First-principles data

Ir2Co3PtAl2 in Pmmm, -0.5% biaxial strain in the (001) plane; DFT-HSE06; calculated energy gap 0.00 eV
Mg₂CuCdO₄ in Pmm2, No. 25; DFT-HSE06; calculated energy gap 1.55 eV
Al2Ga2SSe5 in Cm; HSE06+D3(BJ); calculated energy gap 1.35 eV
ReNbSTe₃ in P3m1, No. 156; HISS; calculated energy gap 0.00 eV
RaN2 in C2/c, -1.5% biaxial strain in the (010) plane; DFT-HSE06; calculated energy gap 0.00 eV
Ag4CuAuTa2Te8 in I-4m2; DFT-HSE06; calculated energy gap 1.86 eV
Ni₄SrO₈ in R3̄m, No. 166; DFT-r2SCAN; calculated energy gap 0.00 eV
GaBi₃S₃Te₃ in Pm, No. 6; r²SCANh; calculated energy gap 1.15 eV